First-principles data

1. baddeleyite (ZrO2), Mn atom occupying a Zr lattice site (MnZr), charge +1, spin 2, about C1 symmetry, nucleus: O with 1 Mn at 1.87 Å and 2 Zr at 2.10 Å, 1.87 Å from the atom with the most spin: PBEsol on HSE06 geometries isotropic ¹⁷O hyperfine coupling a -0.17 MHz, axial ¹⁷O hyperfine coupling b (A∥ = a + 2b) 3.22 MHz, quadrupole coupling eQVzz/h of ¹⁷O -3.51 MHz, net spin on the atom (in its Voronoi cell) 0.057 electrons
2. ferroelectric orthorhombic HfO2, defect pair of a F atom occupying an O lattice site and an Y atom occupying a Hf lattice site (FO–YHf), charge -1, spin 1/2, on the O site with 3 Hf at a mean 2.10 Å, about C1 symmetry, nucleus: O with 4 Hf at 2.12 to 2.21 Å, 2.13 Å from the atom with the most spin: DD-PBE0 on HSE06 geometries (remark: this charge is never the stable one; the electron may be partly the host's own) isotropic ¹⁷O hyperfine coupling a -10.2 MHz, axial ¹⁷O hyperfine coupling b (A∥ = a + 2b) -7.42 MHz, quadrupole coupling eQVzz/h of ¹⁷O 0.84 MHz, net spin on the atom (in its Voronoi cell) 0.096 electrons
3. alpha-Al2O3, Pt atom occupying an Al lattice site (PtAl), charge +2, spin 1/2, about C1 symmetry, nucleus: O with 3 Al at 1.89 to 2.18 Å and 1 Pt at 1.90 Å, 1.9 Å from the atom with the most spin: PBEsol on HSE06 geometries isotropic ¹⁷O hyperfine coupling a -11.5 MHz, axial ¹⁷O hyperfine coupling b (A∥ = a + 2b) -39.0 MHz, quadrupole coupling eQVzz/h of ¹⁷O 4.98 MHz, net spin on the atom (in its Voronoi cell) 0.238 electrons